Simulation summary

Compound & System & Method & Remark & Bader charge of the attacked Ge [e] & Bader charge of the leaving Se [e] \\
\hline
vitreous GeSe & reaction Ge-Se + HCl → Ge-Cl + H-Se of one molecule with one Ge-Se bond, at one 2.55 Å bond picked for a low transition state, with the attacked Ge bonded to 2 Se, and the leaving Se to 2 Ge at an angle of 107° to the bond, before the molecule comes & r²SCAN+rVV10 & a learned potential made the glass & 0.72 & -0.62 \\